polar orthorhombic HfO2 in Pca21, substitutional W impurity at the Hf site, sublattice concentration 1/8 by DFT-LDA -> total magnetic moment per cell 2 μ_B, maximum spin magnetic moment on a single atom 1.362 μ_B
V2Ta2SrO11 in Cm, substitutional Zr impurity at the Ta site (site 2 of 2), sublattice concentration 1/4 by r2SCAN+rVV10 -> total magnetic moment per cell 0.990 μ_B, maximum spin magnetic moment on a single atom 0.194 μ_B
beta-SeO2 in Pmc21, Fe substituting for Se (site 1 of 2), 6.25% Fe by EV93 -> total magnetic moment per cell 3.999 μ_B, maximum spin magnetic moment on a single atom 3.047 μ_B
LN-type SnZnO3, substitutional Ca impurity at the Sn site, sublattice concentration 1/8 by r2SCAN+D3(BJ)-ATM -> total magnetic moment per cell 2 μ_B, maximum spin magnetic moment on a single atom 0.207 μ_B
CaGeO3 perovskite in Pnma, substitutional B impurity at the Ge site, sublattice concentration 1/8 by DFT (PBEsol) -> total magnetic moment per cell 1 μ_B, maximum spin magnetic moment on a single atom 0.374 μ_B
Zn3Mg3S4Se2 in Cm, substitutional As impurity at the Se site (next to 2 Mg and 2 Zn), sublattice concentration 1/6 by DFT (PBEsol) -> total magnetic moment per cell 1 μ_B, maximum spin magnetic moment on a single atom 0.336 μ_B
AgLuCs2Cl6 in Fm-3m, neutral vacant Lu site, 40 atoms/cell by PBEsol+D3 (remark: doubtful: the moment doesn't fit the electron count, so bands are partly filled on this k-mesh) -> total magnetic moment per cell 0.738 μ_B, maximum spin magnetic moment on a single atom 0.085 μ_B
LiSbF6 in R-3, substitutional Hg impurity at the Li site, sublattice concentration 1/4 by DFT (r2SCAN) -> total magnetic moment per cell 1 μ_B, maximum spin magnetic moment on a single atom 0.379 μ_B
Bi2AuRb2Cs3 in R-3m, neutral vacant Rb site, 32 atoms/cell by MS1 -> total magnetic moment per cell 0.920 μ_B, maximum spin magnetic moment on a single atom 0.051 μ_B
Ba2OFAt in C2/m, substitutional La impurity at the Ba site (5-fold site), sublattice concentration 1/12 by DFT (r2SCAN) (remark: doubtful: the k-mesh, or the interpolation on it, may be too coarse) -> total magnetic moment per cell 0.926 μ_B
M-type TaGdO4, substitutional F impurity at the O site (4-fold site), doped with 12.5% fluorine by DFT (r2SCAN) (remark: doubtful: the run may have ended in a false, metastable or unconverged electronic or spin state) -> total magnetic moment per cell 13 μ_B
GaIn5P4Sb2 in P3m1, neutral vacant In site (site 5 of 5), 36 atoms/cell by vdW-DF (remark: doubtful: the moment doesn't fit the electron count, so bands are partly filled on this k-mesh) -> total magnetic moment per cell 0.544 μ_B, maximum spin magnetic moment on a single atom 0.235 μ_B
Al3Ga5P5As3 in Pm, substitutional O impurity at the P site (site 5 of 5), sublattice concentration 1/10 by DFT (PBEsol) -> total magnetic moment per cell 0.924 μ_B, maximum spin magnetic moment on a single atom 0.226 μ_B
CuC2N3 in Cmcm, substitutional Pt impurity at the Cu site, sublattice concentration 1/6 by r2SCAN+D3(BJ) (remark: doubtful: the moment doesn't fit the electron count, so bands are partly filled on this k-mesh) -> total magnetic moment per cell 0.875 μ_B, maximum spin magnetic moment on a single atom 0.351 μ_B
CuO in P42/mmc, substitutional Mo impurity at the Cu site, sublattice concentration 1/16 by r2SCAN+rVV10 (remark: doubtful: the cells may be in different spin or electronic states, so their differences needn't come from the stated change) -> total magnetic moment per cell 2.254 μ_B
W2S2SeTe in P3m1, I substituting for Te (site 2 of 2), 1 in 6 by rVV10 (remark: doubtful) -> total magnetic moment per cell 0.123 μ_B, maximum spin magnetic moment on a single atom 0.018 μ_B